Computed values

Calculations on ZnMgCdS₃ (Pm, #6) with DFT (r2SCAN) (remark: doubtful: it includes the strain energy of another functional's geometry) yield a heat of formation of -1.14 eV atom⁻¹.
Calculations on Al₃PdRh₂ (P4/mmm, #123) with DFT (r2SCAN) yield a heat of formation of -1.07 eV atom⁻¹.
With rev-vdW-DF2, we obtain for NbS₂ (R3̄m, #166) a heat of formation of -1.17 eV atom⁻¹. When NbS2 (phase not stated) is measured, the formation enthalpy is -356 kJ/mol (298.15 K).
With DFT-PBEsol, we obtain for Al₃InN₂As₂ (P3m1, #156) a heat of formation of -0.30 eV atom⁻¹.
Calculations on Ta2MoN3 (P-62m) with DFT (r2SCAN) yield a heat of formation of -1.05 eV atom⁻¹.
Calculations on ZnAgPtSc (F4̄3m, #216) with DFT (LDA) (remark: doubtful: it includes the strain energy of another functional's geometry) yield a heat of formation of -0.61 eV atom⁻¹.
Calculations on Sc3Pt2Ag3 (P-62m) with r2SCAN+SOC (remark: doubtful: it includes the strain energy of another functional's geometry) yield a heat of formation of -0.75 eV atom⁻¹.
Calculations on Pt₄Pd₂FeCr (P4/mmm, #123) with MS-PBEl (remark: doubtful: it includes the strain energy of another functional's geometry) yield a heat of formation of -0.26 eV atom⁻¹.
Calculations on Al₄CuNi₂Pt (P4mm, #99) with hybrid DFT (HSE06) (remark: doubtful: it includes the strain energy of another functional's geometry) yield a heat of formation of -0.69 eV atom⁻¹.
Calculations on Al₁₈Ni₃TiTa₂ (C2, #5) with TM (remark: doubtful: it includes the strain energy of another functional's geometry) yield a heat of formation of -0.26 eV atom⁻¹.
With hybrid DFT (HSE06), we obtain for KCaSbI6 (P312) a heat of formation of -1.20 eV atom⁻¹.
Calculations on CrMoAs₃P (Cm, #8) with hybrid DFT (HSE06) yield a heat of formation of -0.14 eV atom⁻¹.
With SevenNet-0 (machine-learned potential), we obtain for BiIn₂Se₃S (C2/m, #12) a heat of formation of -0.45 eV atom⁻¹.
Calculations on minium (Pb₃O₄) with DFT (LDA) (remark: doubtful: it includes the strain energy of another functional's geometry) yield a heat of formation of -1.35 eV atom⁻¹. Experiment gives it a formation enthalpy of -1.0718 eV/atom (298 K).
With MS1, we obtain for Ti3CuGa3 (C2/m) (remark: doubtful: it includes the strain energy of another functional's geometry) a heat of formation of -0.43 eV atom⁻¹.
Calculations on Cd₃MgTe₂Se₂ (Cmm2, #35) with DFT-PBEsol yield a heat of formation of -0.59 eV atom⁻¹.
With hybrid DFT (HSE06), we obtain for Al₈N₂P₄SbAs (Fmm2, #42) (remark: doubtful: it includes the strain energy of another functional's geometry) a heat of formation of -0.58 eV atom⁻¹.
With PET-OMat-S (machine-learned potential), we obtain for Sc2CdS4 (Fd-3m) a heat of formation of -1.57 eV atom⁻¹.
Calculations on majindeite (Mo₃Mg₂O₈) with r2SCAN+D3(BJ)-ATM (remark: doubtful: this method may have relaxed the cell to another structure than the given one) yield a heat of formation of -2.39 eV atom⁻¹.
Calculations on a freestanding sheet of Sn₃NbS₈ (C2/m, #12) (1 layer) with BEEF-vdW (remark: doubtful: it includes the strain energy of another functional's geometry) yield a heat of formation of -0.50 eV atom⁻¹.
With hybrid DFT (HSE06), we obtain for ZnNiY₂ (P4/mmm, #123) (remark: doubtful: it includes the strain energy of another functional's geometry) a heat of formation of -0.38 eV atom⁻¹.
Calculations on VNbTaO₆ (Cm, #8) with DFT (r2SCAN) yield a heat of formation of -2.84 eV atom⁻¹.
Calculations on AgAuK₂O₄ (Amm2, #38) with DFT-PBEsol yield a heat of formation of -0.79 eV atom⁻¹.
With r2SCAN+D3(BJ)-ATM, we obtain for Ga₆VTi₅ (Immm, #71) a heat of formation of -0.51 eV atom⁻¹.